DFT results

formula & system & functional & remark & result \\
\hline
unsupported 5-cation-layer ZrO$_2$ (111) slab cleaved from the cubic Fm-3m phase & with 2 × (O replaced by NH) on each face per 45 Å² cell & LDA on r2SCAN+rVV10 geometries & not checked against measurements; the film left that phase as it relaxed, and what it became depends on the search; the bare film was held to its symmetry & substitution energy relative to the clean slab, per O replaced by NH, with NH$_3$ as reactant and H$_2$O as by-product (negative if exothermic) 0.874 eV \\
a-InGaO (In:Ga = 2:1) & Ga atom (bonded to 4 O; to 6 O without the defect; 2.61 Å from the defect) at an O vacancy (charge +2; the missing O was bonded to 3 Ga; nearest metals Ga at 2.2 Å, Ga at 2.5 Å, Ga at 2.6 Å, Ga at 2.8 Å and Ga at 3.1 Å) & HSE06 on r2SCAN geometries & such values missed their lab check; a learned potential made the glass; the structure isn't a minimum in HSE06 & quadrupole interaction constant C_Q of the ⁷¹Ga nucleus 26.7 MHz \\
bare r-TiO$_2$(110) (rutile phase) & surface Ti atom (bonded to 5 O, and to N of the adsorbate; 1.0 Å below the adsorbate-free surface's top heavy atom) beside the adsorbed product of the step NH3 → NH2* + H* (NH3 dissociates at a bond to H), coverage 0.87 per nm² & HSE06 ΔSCF on r2SCAN+rVV10 geometries & the product may have lower forms; less sure, as electrons probably drifted into a level that the hole pulls down; less sure for a transition metal in a compound & binding energy offset of the titanium 2p3/2 photoemission peak from the substrate's own peak -0.02 eV \\
SiO$_2$ film on the Si(001) substrate in model 3 & Si atom (bonded to 1 N at 1.71 Å and 3 Si at 2.30 to 2.39 Å; bonded to the added N; 0.8 Å into the Si from the interface) at a Si dangling bond (backed by three Si, a centre of the Pb family) with added NH2 (charge 0; 0.1 Å into the amorphous SiO2 from the interface) in a stack & r2SCAN ΔSCF on HSE06 geometries & atoms' shifts narrowly missed their lab check; one small model of the interface; the frozen core made Si's shifts 12% too large in test molecules & Si 2p CLS vs. the average BE inside defect-free Si 0.28 eV \\